Simulation summary

We ran rev-vdW-DF2 on Ni-terminated δ-Ni$_{2}$Si(100) with subsurface interstitial B (b<a<c axes, B at 1.9 atoms per nm², lowest-energy site in the 0–2.15 Å depth range) and found that its vibrational frequency of B in the fixed host (lowest of three modes) is 324 cm⁻¹, its vibrational frequency of B in the fixed host (middle of three modes) is 410 cm⁻¹ and its vibrational frequency of B in the fixed host (highest of three modes) is 506 cm⁻¹.

When hexagonal ZnO (P63mc) in which Ti substitutes for 1.39% of the Zn (dopant concentration 5.9×10²⁰ cm⁻³) (without spin-orbit coupling, periodic arrangement of neutral dopant atoms, undoped bulk r2SCAN cell dimensions) is calculated with TASK on r²SCAN geometries (remark: not checked against measurements), the Fermi level above the conduction band edge (undoped host with as many electrons in jellium) is 1.149 eV.

When a substitutional S dopant neighboring a substitutional Sb dopant in c-Si (charge 0, spin 1/2, about C3v symmetry, nucleus: Si with 4 Si at 2.36 Å, 4.46 Å from the atom with the most spin, mean of 3 alike) is calculated with PBEsol on HSE06 geometries (remark: the cell is far too small for this state; the isotropic part lacks core polarization), the isotropic ²⁹Si hyperfine coupling a is -16.5 MHz and the axial ²⁹Si hyperfine coupling b (A∥ = a + 2b) is 0.03 MHz.

We ran r²SCAN+rVV10 on the etch step *In + *OH + HF(g) + H2O(g) → *In-F + H2O(g) + H2O(g) (HF turning OH into H2O, with H2O as the proton's relay) on hydroxylated bixbyite In$_{2}$O$_{3}$ (111) surface at a bridging-OH density of 3.4 nm⁻² (simulation cell of 1.78 nm²) (remark: not checked against measurements; includes a rearrangement after desorption) and found that its desorption energy of both gaseous products is 1.98 eV.

We ran r²SCAN+rVV10 on polar orthorhombic (Pca21) Hf0.5Zr0.5O2 with Sr on 6.25% of the cation sites and compensating vacancies on 3.12% of the O sites ((001) film at +2% biaxial strain, one quasi-random Hf15Zr15Sr2O62 cell) and found that its mean Bader charge of Sr is 1.60 e, its mean Bader charge of Hf is 2.72 e, its mean Bader charge of Zr is 2.68 e and its mean Bader charge of O is -1.36 e.

We ran DD-PBE0 on HSE06 geometries on a vanadium-on-Al substitution in alpha-Al$_{2}$O$_{3}$ (R$\bar{3}$c, rhombohedral) (charge +1, spin 1/2, about C1 symmetry, nucleus: O with 3 Al at 1.87 to 2.01 Å and 1 V at 1.88 Å, 1.88 Å from the atom with the most spin) and found that its isotropic ¹⁷O hyperfine coupling a is 2.17 MHz, its axial ¹⁷O hyperfine coupling b (A∥ = a + 2b) is -5.91 MHz, its quadrupole coupling eQVzz/h of ¹⁷O is -1.96 MHz and its net spin on the atom (in its Voronoi cell) is 0.020 electrons.

We ran r²SCAN+rVV10//rev-vdW-DF2 on the decomposition of surface-bound CH$_{3}$CH$_{2}$I to surface-bound CH$_{2}$CH$_{2}$I and H on Mo(110) with 8.9 coadsorbed Cl atoms per nm² (in-plane cell area 1.12 nm²) (remark: the same calculation in rev-vdW-DF2 missed its lab check on clean surfaces' barriers; the barrier may be too high, as the path starts above the reactants' lowest state; the layer rearranges into a higher form than its reference, and a lower one may exist) and found that its activation barrier from the adsorbed reactant is 1.65 eV and its energy of the transition state relative to the gas-phase reactant is 1.28 eV.

We ran r2SCAN on a Nb-on-Si substitution in zinc-blende SiGe (ordered alloy, q = +1) (remark: such values missed their lab check; one k-point can split like atoms by about 0.3 eV) and found that its initial-state Ge 2p binding-energy shift from the perfect crystal (mean over 3 atoms 2.5 Å from the defect's centre) is 0.03 eV, its initial-state Ge 2p binding-energy shift from the perfect crystal (one atom 2.8 Å from the defect's centre) is 0.43 eV, its initial-state Ge 2p binding-energy shift from the perfect crystal (mean over 3 atoms 3.8 Å from the defect's centre) is 0.32 eV and its initial-state Ge 2p binding-energy shift from the perfect crystal (mean over 3 atoms 5.5 Å from the defect's centre) is 0.37 eV.